Calculations on the (010) monoclinic InCd₂CuSe₄ surface (Cm, No. 8) (8.4 Å film) with HSE06 yield an ionisation energy of 5.74 eV.

Calculations on the (010) monoclinic InHg₂AgS₄ surface (Cm, No. 8) (6.2 Å film) with HSEsol yield an ionisation energy of 6.15 eV.

With TM, we obtain for a freestanding sheet of rhombohedral BiCuSeTe (R3̄m, No. 166) (2 layers) an ionisation energy of 5.06 eV.

With HISS, we obtain for the (010) monoclinic Mg₃S₂Se surface (Cc, No. 9) (6.1 Å film) an ionisation energy of 6.92 eV.

With PBEsol, we obtain for the (010) surface of CoPTe (Pca21) (5.8 Å film) an ionisation energy of 4.77 eV.

Calculations on the (112̄0) rhombohedral AlIn₄N₃P₂ surface (R3m, No. 160) (5.5 Å film) with HSE06 yield an ionisation energy of 5.41 eV.

Calculations on the (110) tetragonal GeSi₂ surface (I4₁/amd, No. 141) (9.6 Å film, hydrogen-capped) with WC yield an ionisation energy of 4.93 eV.

With MS-PBEl, we obtain for a freestanding sheet of ZnSr₂O₂I₂ an ionisation energy of 5.12 eV.

With HSEsol, we obtain for the (101) tetragonal Rb₂TeBr₆ surface (I4/m, No. 87) (18.6 Å film) an ionisation energy of 6.57 eV.

With r²SCAN, we obtain for the (100) tetragonal SnBe₂SiP₄ surface (I4̄, No. 82) (5.2 Å film) an ionisation energy of 4.97 eV.

Calculations on Ti substituting for Sc in a sheet of ScSe2 (1 in 12) with r²SCAN+D3(BJ) yield an ionisation energy of 5.73 eV.

With HSE06, we obtain for a slab cut parallel to the (101̄0) plane of PdGdSb (about 8 Å thick) an ionisation energy of 4.49 eV.

Calculations on a freestanding sheet of Ga₃InSe₃S with optPBE-vdW yield an ionisation energy of 6.08 eV.

Calculations on the (010) surface of GaAl4P4As (Cm) (5.8 Å film) with TASK yield an ionisation energy of 5.77 eV.

Calculations on the (112̄0) trigonal VMnInF₆ surface (P312, No. 149) (5.5 Å film) with PBEsol yield an ionisation energy of 4.20 eV.

With r²SCAN+D3(BJ)-ATM+SOC, we obtain for the (001) surface of KGaH2 (Cmcm) (9.0 Å film) an ionisation energy of 3.00 eV.

With LDA, we obtain for the (100) tetragonal AlIn₄Sb₅ surface (I4̄m2, No. 119) (9.1 Å film) an ionisation energy of 4.76 eV.

With r²SCAN, we obtain for the (100) surface of Rb4OBr2 (I4/mmm) (8.1 Å film) an ionisation energy of 2.16 eV.

With PBEsol, we obtain for the (110) orthorhombic TaYN₂O surface (Pmc2₁, No. 26) (9.4 Å film) an ionisation energy of 5.85 eV.

Calculations on the (101̄1) rhombohedral ScYO₃ surface (R3̄, No. 148) (13.6 Å film) with PBEsol yield an ionisation energy of 4.74 eV.

Calculations on the (101) surface of MgIn2Se4 (I-42m) (10.3 Å film) with PBEsol yield an ionisation energy of 5.82 eV.

Calculations on the (110) orthorhombic AuScBaTe₃ surface (Cmcm, No. 63) (12.5 Å film) with PBEsol (remark: doubtful: the cells may differ in a second way, such as a distortion that only some of them made, so their differences needn't come from the stated change) yield an ionisation energy of 4.81 eV.

Calculations on the (010) orthorhombic NiCs₂Po₂ surface (Immm, No. 71) (8.4 Å film) with HSE12 yield an ionisation energy of 4.06 eV.

With HSE06, we obtain for the (11-20) surface of Sn2Ge3SeTe4 (R3m) (6.5 Å film) (remark: doubtful: the cell's symmetry or starting geometry may have kept it from a lower structure) an ionisation energy of 5.06 eV.